Computed values

formula  space group  case  theory  result
HfTi4VN6  P3m1, no. 156  -  DFT-LDA  formation energy -1.99 eV per atom
InAlSb2  Pmn21  neutral In vacancy, 32-atom cell, from the pure elements  GGA-PBEsol  formation energy 2.16 eV